DFT results

Ag2BiCl5 (C2/c); r2SCAN+rVV10 shifted to the HSE06 gap; refractive index at 32° from [001] at a wavelength of 589 nm 2.15; principal refractive index at 589 nm (51° from a) 2.19; nb(589 nm) 2.23
Ho2NBr3 (C2/m, No. 12); r2SCAN+rVV10; volume 25 Å³ per atom